DFT results

Calculations on the (110) facet of YTi₂Co₃ intermetallic [#123] (6.3 Å thick film) with PBEsol yield an E_vac − E_F of 3.79 eV.

With PBEsol, we obtain for a slab cut parallel to the (0001) plane of Fe₂Co₃ intermetallic (around 8 Å thick, {111} surface in the parent cubic setting, substitutional Pd on the outermost Co sites) an E_vac − E_F of 4.45 eV.

With HSE06, we obtain for a slab cut parallel to the (101̄0) plane of Ba₇Sr₄Ca intermetallic (about 12 Å thick, orientation given in the ordered crystal's axes, with potassium in place of the outermost barium) an E_vac − E_F of 2.31 eV.

Calculations on the (112̄0) facet of gold tin antimonide Au₂SnSb [#166] (6.1 Å thick film) with r2SCAN+SOC yield an E_vac − E_F of 4.71 eV.

Calculations on the (010) facet of magnesium rhodium silicide MgRhSi₂ [#63] (17.9 Å thick film) with HSE06 yield an E_vac − E_F of 3.54 eV.

In the lab, Pd (Fm-3m) shows a work function of 5.12 eV (given as chemical potential of solid metal). Calculations on the (0001) facet of palladium (Pd) [#166] (4.5 Å thick film) with MS1 yield an E_vac − E_F of 5.07 eV.

With HSE06, we obtain for a neutral tellurium vacancy defect (VTe) (6-fold site) in a sheet of scandium telluride ScTe₃ (simulation box of 32 atoms) (remark: doubtful) an E_vac − E_F of 4.92 eV.

Calculations on a slab cut parallel to the (001) plane of MgV₅Ru₆ intermetallic (around 13 Å thick, {110} surface in the parent cubic setting, substitutional Fe on the outermost Ru sites) with AM05 (remark: doubtful) yield an E_vac − E_F of 4.26 eV.

Calculations on the (100) surface of Ti2Co [I4/mcm] (8.7 Å film) with HSE06 yield an E_vac − E_F of 2.74 eV.

With r2SCAN, we obtain for the (100) facet of platinum copper germanide Pt₂Cu₅Ge [#55] (5.2 Å thick film) an E_vac − E_F of 4.62 eV.

Calculations on the (010) facet of Ca₆Zn₅Ga intermetallic [#65] (22.9 Å thick film) with r2SCAN yield an E_vac − E_F of 3.07 eV.

Calculations on the (001) facet of Pt₄Sn intermetallic [#74] (7.3 Å thick film) with PBEsol yield an E_vac − E_F of 4.99 eV.

With PBEsol, we obtain for the (110) facet of PtCu₄ intermetallic [#139] (5.8 Å thick film) an E_vac − E_F of 5.11 eV.

With GAM, we obtain for a slab cut parallel to the (001) plane of NiPt intermetallic (ca. 8 Å thick, outermost nickel exchanged for cobalt) an E_vac − E_F of 4.94 eV.

With SCAN+rVV10, we obtain for a slab cut parallel to the (001) plane of CaRhSn₂ intermetallic (ca. 15 Å thick, outermost tin exchanged for lead) an E_vac − E_F of 3.94 eV.

Calculations on the Ti₄C₂SSe(112̄0) surface [#187] (8.0 Å thick film) with LDA yield an E_vac − E_F of 4.18 eV.